{"formula": "gas-phase ligand exchange Ir(hfac)(CO)2 + Si2H6 → IrH(CO)2 + CF3C(O)CHC(CF3)OSiH2SiH3", "case": "hfac: hexafluoroacetylacetonate", "xc": "ωB97X-D3(BJ)", "length of the new iridium–hydrogen bond in the first reaction product [Å]": 1.54, "Mayer bond order of the new Ir-H bond in the first product": 0.97, "q_Hirshfeld(Ir) in product 1 [e]": -0.01, "Si-O bond length in the second product (bond formed by the reaction) [Å]": 1.71, "Mayer bond order of the second product's new silicon–oxygen bond": 0.97, "partial atomic charge (Hirshfeld) of the reaction-center Si in product 2 [e]": 0.30}
{"formula": "InAl₃P₄", "sg": "No. 215", "case": "La dopant on an Al site, ordered alloy", "xc": "r²SCAN with HSE06 band edges", "remark": "such peaks were too low in GaN", "photoluminescence peak energy for radiative recombination of a conduction-band electron with the defect in charge state +1 [eV]": 1.89}
{"formula": "isolated Ni adatom on an unsupported 1T-SnS₂ monolayer", "xc": "rev-vdW-DF2", "remark": "at one charge the adatom has sunk in, nearly as a split interstitial; such values missed their lab check", "E(2+/+) - E_VBM [eV]": -0.87, "E_CBM - E(2+/+) [eV]": 2.36, "(+2/+1) charge transition level relative to the vacuum level [eV]": -7.82}
{"formula": "individual Ru adatom on Cu(100) in the presence of 0.25 ML of coadsorbed O", "xc": "RPBE", "remark": "not checked against measurements; a lower site was missed; the adatom is metastable, as it's lower once it enters or rearranges the surface; it may sink or react before it hops; functionals disagree on its spin; the added element's arrangement is assumed", "hopping diffusion barrier E_hop along the lowest-barrier direction [eV]": 1.435}
{"formula": "a single Ta adatom at a close-packed step of Ir(100)", "xc": "transition-state theory on PBEsol with r²SCAN+rVV10's prefactor", "remark": "the same calculation in r2SCAN+rVV10 missed its lab check on barriers; the prefactor is assumed, and may be tenfold off", "exchange rate per path for step descent at 25 °C [s⁻¹]": 6.8e-12, "exchange rate per path for step descent at 100 °C [s⁻¹]": 3.6e-07, "exchange rate per path for step descent at 250 °C [s⁻¹]": 0.089, "exchange rate per path for step descent at 400 °C [s⁻¹]": 87}
{"formula": "N on O's site near the interface of SiO2 on the polar faces of Al0.25Ga0.75N", "case": "1.3 Å into the amorphous SiO2 from interface 1, the metal face, (0001), of Al0.25Ga0.75N against SiO2, at a site bonded to 1 Ga + 2 Si", "xc": "HSE06", "remark": "one site in one model; this method missed its lab check", "Et − Ev (0/-1), a-SiO₂ [eV]": 2.64, "(0/-1) charge transition level below the CBM of amorphous SiO₂ [eV]": 4.83}
{"formula": "a single Pt adatom at a close-packed step of Al(100)", "xc": "transition-state theory on r²SCAN+rVV10", "remark": "this method missed its lab check on barriers; the prefactor is assumed, and may be tenfold off; only a scale, as the barrier is under 3 kT", "terrace site-to-site jump frequency per path at 25 °C [s⁻¹]": 2e+12, "terrace site-to-site jump frequency per path at 100 °C [s⁻¹]": 2.2e+12, "terrace site-to-site jump frequency per path at 250 °C [s⁻¹]": 2.4e+12, "terrace site-to-site jump frequency per path at 400 °C [s⁻¹]": 2.6e+12}
{"formula": "gas-phase dissociative ionization e⁻ + Si(NMe2)3(OH) → Si(NMe2)2(OH) + NMe2⁺ (rearranged) + 2 e⁻", "xc": "r²SCAN-D4//ωB97X-D3(BJ)", "remark": "not checked against measurements", "0 K thermochemical threshold energy [eV]": 9.86}
{"formula": "(101)-oriented alpha-cristobalite SiO₂ with 4.9 Q3 Si-OH surface sites per nm²", "case": "band of the rock of CH3 bonded to Mo (the higher in wavenumber of 2 such; one mode per cell) at the reacting site after the step O-MoCl4* + AlMe3 → O-MoMeCl3* + AlMe2Cl (earlier: MoCl5 binds at O-H and loses Cl as HCl), slab model with a cell area of 1.6 nm²", "xc": "PBEsol", "remark": "such values missed their lab check in r2SCAN+rVV10; the product may have lower forms", "harmonic wavenumber [cm-1]": 732}
{"formula": "the aqueous cleavage of the Si-H bond of SiH2(CH3)-H (a cluster model of hydrogen-rich SiC or SiCO) by HF", "case": "3 further explicit waters, etchant at 1 mol/L, direct path with no adduct", "xc": "ωB97M-V/SMD//B3LYP-D4", "remark": "this method missed its lab check; the change with temperature is unreliable", "Δ‡G at 80 °C (greatest increase from the reactants or any preceding local minimum) [kJ mol⁻¹]": 106.5, "log10 k (Eyring, per bond, k in s⁻¹, 80 °C, 1 M etchant)": -2.9}
{"formula": "C", "sg": "Fd-3m", "case": "interstitial O at the 30° Shockley partial, Burgers vector 1/6⟨112⟩, line along ⟨110⟩, glide plane (111), core structure: glide set, with its core atoms paired along the line, one defect per 10.1 Å of line", "xc": "r2SCAN", "O nearest-neighbour distance at the dislocation core (q = 0) [Å]": 1.32, "Löwdin atomic charge of O at the dislocation core (defect charge state 0) [e]": -0.31, "distance of the lowest-energy site from the dislocation core centre, charge state 0 [Å]": 1.1, "excess Voronoi volume of its most stable site in the clean dislocation core, for charge state 0 [%]": 7.1}
{"formula": "zinc-blende InP", "case": "pair made of antisite P on the In sublattice and a Si dopant on an In site, lowest formation energy configuration for each q", "xc": "HSE06", "remark": "the pair may not be bound", "E(3+/2+) - E_VBM [eV]": 0.30, "linear pressure coefficient of ε(+3/+2) − E_VBM [meV/GPa]": 5, "linear pressure coefficient of E_CBM − ε(+3/+2) [meV/GPa]": 84}
{"formula": "P42/nmc-phase Hf₀.₇₅Zr₀.₂₅O₂ whose cation sites are 6.25% Ca and whose O sites are 3.12% vacant, the vacancies compensating the dopant", "case": "fully relaxed, single Hf₂₃Zr₇Ca₂O₆₂ SQS", "xc": "r²SCAN+rVV10", "remark": "the tetragonal cell is distorted, and is tetragonal only on average", "effective coordination of Ca atoms": 6.7, "mean Ca bond length [Å]": 2.359, "effective coordination of Hf atoms": 6.7, "mean Hf bond length [Å]": 2.132, "effective coordination of Zr atoms": 6.8, "mean Zr bond length [Å]": 2.155}
{"formula": "nitrided SiO2 on the polar faces of 4H-SiC", "case": "O atom (bonded to 2 Si at 1.60 to 1.71 Å with an angle of 128°; 2.2 Å from the defect's centre; 4.1 Å into the amorphous SiO2 from the interface at the Si face (0001) of 4H-SiC) at interstitial H (charge -1; 2.1 Å into the amorphous SiO2 from the interface at the Si face (0001) of 4H-SiC) in a stack", "xc": "PBEsol ΔSCF on HSE06 geometries", "remark": "atoms' shifts narrowly missed their lab check; one small model of the interface", "O 1s binding energy shift relative to the average inside the defect-free amorphous SiO₂ [eV]": -2.00, "initial-state contribution to the O 1s core-level shift relative to the mean line position inside defect-free amorphous SiO₂ [eV]": -1.67, "final-state term in ΔEB(O 1s), taking the interior mean of the defect-free amorphous SiO₂ as zero [eV]": -0.33}
{"formula": "gas-phase protolysis Ir(acac)3 + HI → Ir(acac)2I + Hacac", "case": "Hacac: acetylacetone (enol), acac: acetylacetonate", "xc": "ωB97X-D3(BJ)", "length of the new iridium–iodine bond in the first reaction product [Å]": 2.52, "Mayer bond order of the new Ir-I bond in the first product": 1.07, "q_Hirshfeld(Ir) in product 1 [e]": 0.31, "H-O bond length in the second product (bond formed by the reaction) [Å]": 1.01, "Mayer bond order of the second product's new hydrogen–oxygen bond": 0.86}
{"formula": "ferroelectric LiTaO₃", "case": "interstitial Ag, using elemental reference phases for the atomic chemical potentials", "xc": "HSE06", "remark": "a lower state may be missing; the guest may have taken a host atom's site; not checked against measurements", "energy of formation for net charge 0 with the electron chemical potential at the VBM [eV]": 4.49}
{"formula": "4H-SiC", "case": "Sc dopant on a C site, 4H, h-site C, charge +3, 2 unpaired electrons, Sc off-site, interstitial-plus-vacancy-like, no free-carrier scattering, 1×10²⁰ cm⁻³, direction-averaged", "xc": "r²SCAN + T-matrix and Boltzmann transport", "remark": "this method missed its lab check on dopants that give free carriers; the defect's scattering is probably a little low; leaves out scattering by the defect's spin or reorientation", "lattice thermal conductivity at 300 K with defect scattering from force-constant changes only [W/m-K]": 151}
{"formula": "NbC", "sg": "No. 225", "case": "solute Ti atoms, rich limits from the elemental reference phases or the onset of spontaneous vacancy formation, neglecting secondary compound phases", "xc": "r2SCAN", "remark": "this method missed its lab check; this route is in doubt", "equilibrium activation energy for diffusion by the Nb vacancy mechanism, relative to its most stable site (Nb-rich limit) [eV]": 8.10, "equilibrium activation energy for diffusion by the Nb vacancy mechanism, relative to its most stable site (C-rich limit) [eV]": 8.04}
{"formula": "wurtzite AlN", "sg": "P63mc", "case": "Mg on Al's site next to Zn on Al's site, charge -1, spin 1/2, about Cs symmetry, nucleus: N with 4 Al at 1.88 to 1.90 Å, 2.95 Å from the atom with the most spin, mean of 2 alike", "xc": "r²SCAN on HSE06 geometries", "remark": "the sign means little, as η is near 1", "¹⁴N quadrupole coupling constant e²qQ/h [MHz]": 0.11}
{"formula": "aminated m-HfO₂(001) with 3.8 bridging NH₂/nm² and 3.8 bridging OH/nm²", "case": "O atom (bonded to Ru; one of 3 alike) of intact adsorbed RuO4, surface coverage 0.95 nm⁻²", "xc": "r²SCAN on r²SCAN+rVV10 geometries", "remark": "the surface is metastable, as it has a lower form", "ground-state QTAIM charge of O [e]": -0.56}
{"formula": "a 6-atom Co cluster on bare Si(100), with buckled dimers (p(2×2))", "case": "lowest form found, unreacted with the surface", "xc": "HSE06+D3(BJ)//r²SCAN+rVV10", "remark": "the same calculation in r2SCAN+rVV10 missed its lab check; an atom lies within the surface; a larger cell may hold a lower, longer shape; rests on an intact structure that is metastable against reacting with the surface; its magnetic state differs between methods", "cluster binding energy per atom with respect to atoms in vacuum (> 0 if bound) [eV]": 3.12, "splitting energy into 4-atom + 2-atom adsorbed clusters [eV]": 0.87}
{"formula": "reaction Al(CH3)2Cl* → Al(CH3)Cl* + CH3* on Al-terminated γ-TiAl(110) precovered with 8.8 CH3 per nm²", "case": "periodic surface cell of 1.37 square nanometres", "xc": "RPBE//rev-vdW-DF2", "remark": "the surface itself rearranges; the layer rearranges into a lower form than its reference; an adsorbed state may be short-lived; the layer has a lower arrangement that the search missed; the barrier may be too high, as the path starts above the reactants' lowest state; the saddle has no imaginary mode on a rigid slab; counts from the reactant's rearranged layer; the top may be too high, as its layer is in a higher form than the reactant's; the search may have missed a lower arrangement of the layer; may include a further rebuilding of the surface; the layer is metastable; DFT didn't follow the whole path; the reactant is unbound in this method, so this means little", "barrier height from the adsorbed reactant to the transition state [eV]": 0.52}
{"formula": "bilayer of GaSe-type GaInS2 (S-Ga-In-S from the bottom) on HfSe2 in AbC CaaC stacking", "case": "stacking order: bottom → top, anions: uppercase, in-plane lattices: strained to match", "xc": "rev-vdW-DF2", "remark": "not checked against measurements; sensitive to the choice of valence shells", "energy relative to AbC AbbA stacking [meV per unit cell]": 81.92, "interlayer spacing d (between the facing atomic planes) [Å]": 3.677}
{"formula": "thermal ALD of Mo5Si3 on Si-terminated Mo5Si3(110) from Mo((CH3)3CN)2(N(CH3)2)2, then SiHCl3, then H2", "case": "doses: 10 Pa for 2 s then 100 Pa for 10 s then 100 Pa for 10 s, with 5 s purges", "xc": "a mean-field microkinetic model on optB88-vdW//rev-vdW-DF2 (worse than guessing on published processes)", "remark": "this model missed its lab check; growth from the precursor alone may be false; the model has no sink for the precursor's carbon, so any that stays limits growth; some by-products' volatility is assumed; saturation is unsure, as dense layers rebuild the surface; no growth of Mo5Si3, with solid C favoured; that may be false, as this functional puts deposition too far uphill", "net Mo loading per cycle at T = 100 °C [atoms/nm²]": 0.00, "net Si loading per cycle at T = 100 °C [atoms/nm²]": 0.00, "net Mo loading per cycle at T = 200 °C [atoms/nm²]": 0.026, "net Si loading per cycle at T = 200 °C [atoms/nm²]": 0.00}
{"formula": "monoclinic ZrO2", "sg": "P21/c", "case": "Mn on Zr's site, charge -1, spin 2, about C1 symmetry, nucleus: O with 3 Zr at 2.07 to 2.13 Å, 2.78 Å from the atom with the most spin", "xc": "r²SCAN on HSE06 geometries", "oxygen-17 quadrupole coupling constant (QCC) [MHz]": 1.83, "spin-up minus spin-down electron count in the atom's Voronoi cell [electrons]": 0.014}
{"formula": "C on O's site with added H near the interface of amorphous SiO2 on amorphous InGaZnO4 (model 2)", "case": "1.9 Å into the amorphous InGaZnO4 from interface 1", "xc": "r2SCAN", "remark": "one site in one model; a metastable level in HSE06; the glass itself may hold the carrier; includes a wider rearrangement of the stack; an unsure charge correction; its depth differs with its charge; the same calculation in HSE06 missed its lab check", "Et − Ev (+4/+3), a-InGaZnO₄ [eV]": 1.12}
{"formula": "an O vacancy with added NH near the interface of monoclinic HfO2(001) on amorphous SiO2", "case": "0.7 Å into the monoclinic HfO2 from interface 1", "xc": "HSE06", "remark": "one site in one model; the passivant doesn't stay bonded at the defect; the defect moves or rebonds away from this site; this method missed its lab check", "isotropic part of the 14N hyperfine tensor at the atom with the largest spin, charge state +4 [MHz]": 16.8}
{"formula": "gas-phase dissociative ionization e⁻ + Y(OEt)3 → Y(OEt)2 + OEt⁺ (rearranged) + 2 e⁻", "xc": "ωB97M-V//ωB97X-D3(BJ)", "remark": "not checked against measurements", "0 K thermochemical threshold energy [eV]": 11.00}
{"formula": "clean GaN(10-10) surface with one substitutional magnesium atom at the nearest like top-layer site not directly bonded to the reacting site", "case": "reaction NH3(g) → NH2* + H* (dissociative adsorption; NH2 goes to the Ga atom and H to the N atom) at two bonded surface atoms (bare Ga and bare N), 1.32 nm² simulation cell", "xc": "rev-vdW-DF2//r²SCAN+rVV10", "remark": "r2SCAN+rVV10 missed its lab check on barriers; the adsorbed state is at another site", "activation barrier relative to the adsorbed state [eV]": 0.91}
{"formula": "near-interface Si dangling bond backed by three Si, HfO₂ on Si(001)", "case": "0.7 Å into the Si from interface 2, the lower (001) face of Si against HfO2, total charge 0, reaction: Si-Cl + H2O → Si-OH + HCl", "xc": "HSE06 + transition-state theory with a kT/h prefactor", "remark": "one path at one site in one model; an end point may not be fully relaxed; not checked against measurements", "base-10 logarithm of the zero-point-corrected forward rate in s⁻¹ at 125 °C": 1.5, "base-10 logarithm of the zero-point-corrected forward rate in s⁻¹ at 400 °C": 6.4}
{"formula": "HfZrO₄", "sg": "No. 4", "case": "Ba dopant on a Hf site, ordered alloy", "xc": "r²SCAN with HSE06 band edges + a polaron self-interaction correction", "remark": "a charge may not be stable; the host's gap may be too narrow; the carriers probably lie mostly on the host's atoms", "E(0/-) - E_VBM [eV]": 1.48, "E_CBM - E(0/-) [eV]": 4.23, "E(-/2-) - E_VBM [eV]": 1.56, "E_CBM - E(-/2-) [eV]": 4.14}
{"formula": "cristobalite-like GeSe₂", "sg": "No. 122", "case": "Pt dopant on a Ge site", "xc": "HSE06", "remark": "a further charge may be stable; a lower state may be missing", "maximum stable charge state [e]": 1}